DFT results

Ni5Al (Cmmm, No. 65), Zn-for-Al substitution, substituted fraction x = 1/6 / HSE06 / near-Fermi-level density of states (DOS, window half-width ≈ 0.4 eV) 0.291 states/eV per atom / spin polarization near the Fermi level -22.64 % / net spin magnetization integrated over the cell 18 Bohr magnetons / maximum local spin moment 0.808 Bohr magnetons
2H-tantalum disulfide, Mo-for-Ta substitution, substituted fraction x = 1/8 / HSE06+D3(BJ) (remark: doubtful: the cells may differ in a second way, such as a distortion that only some of them made, so their differences needn't come from the stated change) / near-Fermi-level density of states (DOS, window half-width ≈ 0.4 eV) 0.436 states/eV per atom